Calculations on trigonal Sn3SiGe4 [P3m1] (+2% [0001] uniaxial strain) with PET-MAD-S 1.6 (machine-learned potential) yield an energy relative to the unstrained cell of 3.209 meV/atom and a uniaxial stress, positive in tension of 1.861 GPa. Calculations on monoclinic Hg5SeTe4 [Cm] ((001) plane strained biaxially by +0.5%) with RPBE yield an energy relative to the unstrained cell of 0.255 meV/atom and a mean in-plane stress, positive in tension of 0.231 GPa.